Computed values

Calculations on WIr3O8 (Immm) with DFT-r2SCAN (remark: doubtful) yield a b-axis lattice constant of 6.394 angstrom.